DFT results

hybrid DFT (HSE06) predicts that Ag2SnTe3 (space group Cmc2_1, #36) has a volume of 34 Å3/atom.
WC predicts that CsTl2H3F6 (space group C2/m, #12) has a volume of 20 Å3/atom.